interstitial O near the a-Al2O3/a-InGa3Zn2O8 interface, 2.2 Å into the amorphous InGa3Zn2O8 layer from interface #1, charge-+2 geometry bonded to 1 Al + 1 In + 1 Zn, charge--2 geometry bonded to 2 Al + 1 Ga + 1 Zn / HSE06 hybrid DFT (remark: one site in one model; a metastable level; the defect moves or rebonds away from this site; not converged with the cell's size; this method missed its lab check) / transition level above valence band of amorphous InGa3Zn2O8 (+2/+1): 1.36 eV / transition level below conduction band of amorphous InGa3Zn2O8 (+2/+1): 1.50 eV / transition level above valence band of amorphous Al2O3 (+2/+1): 1.11 eV / transition level below conduction band of amorphous Al2O3 (+2/+1): 4.33 eV